First-principles data

Formula	Case	Functional	Remark	Result
vacuum-separated HfO2 (101) slab containing 5 cation planes and constructed from the tetragonal structure (space group P42/nmc)	indexed on a 3.6 × 3.6 × 5.2 Å cell, with 1 × (3 O replaced by 2 N) on each face per 45 Å² cell	one-shot HSE06 on r2SCAN+rVV10 orbitals and geometries	this method missed its lab check; it may have no barrier to the lower form; only metastable; the k-mesh can miss a band edge	IP (bulk VBM, average of both sides) 7.88 eV
isolated slab with 4 metal-atom layers built from bulk ferroelectric Pca21 Hf0.5Zr0.5O2 in the (111) orientation	polar axis c, Hf and Zr in alternate planes, with 1 × (OH⁻ added on the positive face and H⁺ added on the negative face) per 45 Å² cell	one-shot HSE06 on r2SCAN+rVV10 orbitals and geometries	this method missed its lab check; sensitive to the arrangement of H; the k-mesh can miss a band edge	bulk-referenced IP on the positive side of the polarization 7.72 eV; IP (bulk VBM, P⁻ surface) 7.25 eV